Formula; Space group; Case; Method; Result
rhombohedral LiLuS₂; R-3m; -3% equibiaxial strain in (0001); HSE; calculated bandgap energy 2.7 eV
hexagonal CFe₂Ga; P-6m2; -3% equibiaxial strain in (10-10); r²SCAN; calculated bandgap energy 0.0 eV
tetragonal GaMn₂Ta; P4/mmm; +1.2% equibiaxial strain in (001); vdW-DF-cx; magnetization M 0.5 μB/atom
Mg3MnO4; Pmmm; -; GGA-PBEsol; bulk modulus B 162 GPa
monoclinic CoNi₆PtSi₈; Pm; -1% equibiaxial strain in (001); r²SCAN; "DOS within ~0.4 eV of EF 0.262 states/eV per atom; strain energy 2.395 meV atom⁻¹; direction-averaged in-plane stress σip (positive for tension) -2.664 GPa"
orthorhombic NbO₆Rb₂Ta; Imm2; -; AM05; electron effective mass m* 0.55 m₀
tetragonal Al₄CuLa₂Pd₃; P-4m2; -; LDA (VWN); calculated bandgap energy 0.0 eV
tetragonal Sc₂W; I4/mmm; with the lattice vectors of U₂W; DFT-LDA; "DOS within ~0.2 eV of EF 1.215 states/eV per atom; average electron speed at the Fermi level 2.599 10⁵ m/s"
orthorhombic AgNi; Pmma; ferromagnetic order; PBEsol+SOC; "DOS within ~0.4 eV of EF 1.509 states/eV per atom; largest local magnetic moment (spin contribution) 0.263 μ_B; maximum absolute local orbital moment 0.037 μ_B"
rhombohedral Mo₂Ti₂V; R-3m; at 6 GPa; r²SCAN; "a-axis lattice constant 4.375 Å; c-axis length 13.48 Å; D_calc 7.546 g/cm3; average nearest-neighbor distance 2.628 Å; shortest V–X distance (X in the first shell) 2.700 Å; first-shell V bond distance (max.) 3.045 Å"
Sc3GeN2; P63/mmc; at 6 GPa; r²SCAN; volume per atom 14 Å^3/atom
tetragonal Nb₅O₂; I4/mmm; -; r2SCAN+D3(BJ); volume per atom 14 Å^3/atom